4H-SiC, substitutional O impurity at the C site (OC), global-minimum configuration found for each charge state by HSE06 (remark: its two charges lie on unlike sites or axes; a charge isn't stable at this strain; not checked against measurements) -> transition level above the valence band top at -2% biaxial strain in the (001) plane (+1/0) 2.126 eV
HfZrO4 (Pc), F on O's site, an ordered alloy, in its lowest form at each charge by HSE06 (remark: the supercell may bias an open shell's anisotropy; a charge isn't stable at this strain; not checked against measurements) -> transition level above the valence band top at -2% biaxial strain in the (001) plane (0/-1) 5.242 eV
α-Al₂O₃ (R3̄c, no. 167), substitutional Mg impurity at the Al site (MgAl), global-minimum configuration found for each charge state by HSE06 (remark: the supercell may bias an open shell's anisotropy; it may have changed its form; not checked against measurements) -> transition level above the valence band top at -2% biaxial strain in the (001) plane (+1/0) 0.215 eV
beta-Si₃N₄ (P6₃/m, no. 176), C–H defect pair (C_N–Hᵢ), global-minimum configuration found for each charge state by HSE06 (remark: the pair may not be bound; its two charges lie on unlike sites or axes; a charge isn't stable at this strain; not checked against measurements) -> transition level above the valence band top at -2% biaxial strain in the (001) plane (+2/0) -0.120 eV
orthorhombic HfO₂ (Pca2₁, no. 29), substitutional C impurity at the O site (CO), global-minimum configuration found for each charge state by HSE06 (remark: the supercell may bias an open shell's anisotropy; it may have changed its form; not checked against measurements) -> transition level above the valence band top at -2% biaxial strain in the (001) plane (-1/-2) 3.130 eV
hexagonal La2O3 (P-3m1), Y on La's site, in its lowest form at each charge by HSE06 (remark: the supercell may bias an open shell's anisotropy; it may have changed its form; not checked against measurements) -> transition level above the valence band top at -2% biaxial strain in the (001) plane (+1/0) 0.309 eV
wurtzite GaN, H–N defect pair (Hᵢ–Nᵢ), global-minimum configuration found for each charge state by HSE06 (remark: the pair may not be bound; it may have changed its form; a charge isn't stable at this strain; not checked against measurements) -> transition level above the valence band top at -2% biaxial strain in the (001) plane (+2/+1) -0.015 eV
beta-Ga2O3 (C2/m), Si on Ga's site next to interstitial O, in its lowest form at each charge by HSE06 (remark: it may have changed its form; not checked against measurements) -> transition level above the valence band top at -2% biaxial strain in the (001) plane (+1/-1) 2.929 eV